Task: estimate the HSE06 hybrid DFT result for Gd on Nb's site in ferroelectric LiNbO3 (R3c) (with the pure elements as reservoirs) (remark: a hybrid suits this metal reservoir poorly; the guest's 4f shell is frozen; not checked against measurements).
Answer: defect formation energy at mid-gap 1.60 eV, preferred defect charge q with the electron chemical potential at mid-gap -2 e, defect formation energy at the valence band maximum (q = +4) -2.03 eV, defect formation energy at the valence band maximum (q = +2) 0.88 eV and defect formation energy at the valence band maximum (q = -2) 6.74 eV

Q: What does r2SCAN with HSE06 band edges give for Au_Al in Al3YN4 (Cm) (ordered alloy structure, 2a position with 4 bonds to N averaging 1.96 Å in the host, growth conditions minimizing the defect formation energy, μ − μ(element) = -0.05 eV for Au and -2.23 eV for Al) (remark: the host itself is unstable; the chemical potentials are unsure; not checked against measurements)?
A: The defect formation energy at mid-gap is 3.33 eV.